Calculated properties

compound & symmetry & theory & result \\
\hline
K2MoBr6 & R-3 & PBEsol & electronic density of states near the Fermi level (within about 0.2 eV) 0.546 states/eV per atom; degree of spin polarisation around EF 100 %; largest local spin magnetic moment μ_spin 1.950 Bohr magnetons \\
CaRu2Ga3 & P6/mmm & LDA & electronic density of states near the Fermi level (within about 0.2 eV) 0.891 states/eV per atom \\
TaIrCu4 & F-43m & r2SCAN+rVV10 & electronic density of states near the Fermi level (within about 0.2 eV) 0.197 states/eV per atom \\
Hf2MoAl3 & R-3m & HSEsol+SOC & electronic density of states near the Fermi level (within about 0.2 eV) 0.478 states/eV per atom \\